Calculated properties

According to r2SCAN+rVV10, MoO₂Cl₂ adsorbed on fluorinated monoclinic ZrO₂(001) with 7.5 bridging F per nm² (coverage 0.93 per nm², intact) has a shortest bond from adsorbate Cl to surface Zr of 2.61 Å, a shortest bond from adsorbate O to surface Zr of 2.25 Å, a shortest bond from adsorbate Mo to surface O of 1.94 Å, a largest change in Mo-Cl bond length on adsorption of 0.395 Å and a largest change in Mo-O bond length on adsorption of 0.080 Å.